DFT results

r2SCAN gives monoclinic TaMo₃ (100) (C2/m, #12) (thickness t = 4.7 Å) a work function of 3.91 eV.

r2SCAN+D4 predicts that the (010) surface of BaAg5Ga2 (Immm) (7.5 Å film) has a work function of 3.54 eV.

r2SCAN+SOC predicts that tetragonal PtPd₂Al (101) (I4/mcm, #140) (thickness t = 8.9 Å) has a work function of 4.91 eV.

HSE06 gives a sheet of Ni5GaSe2 (I4/mmm) (2 layers) a work function of 5.00 eV.

HSE12s gives rhombohedral Co₂Pd₂Ni (112̄0) (R3m, #160) (thickness t = 5.2 Å) (remark: doubtful: the run may have ended in a false, metastable or unconverged electronic or spin state) a work function of 4.53 eV.

LDA gives tetragonal BaAu₂InSn (100) (I4̄m2, #119) (thickness t = 4.6 Å) a work function of 3.86 eV.

r2SCAN+rVV10 gives monoclinic Co₃PtNi₂ (110) (C2/m, #12) (thickness t = 9.7 Å) a work function of 4.59 eV.

PBEsol gives the (100) surface of Ca2Pd3 (P4/mbm) (14.0 Å film) a work function of 3.27 eV.

HSE06 predicts that the (10-10) surface of TiCu2 (P63/mmc) (12.5 Å film) has a work function of 3.74 eV.

WC predicts that tetragonal Ca₃Y (001) (P4/nmm, #129) (thickness t = 21.5 Å) has a work function of 1.57 eV.

r2SCAN gives the (010) surface of Cu3AsSe4 (Pmn21) (13.4 Å film) a work function of 5.48 eV.

PBEsol predicts that a (0001) film of Ag4Cu (about 11 Å thick ({111} on the underlying cubic axes), with Li for the outermost Ag) has a work function of 3.70 eV.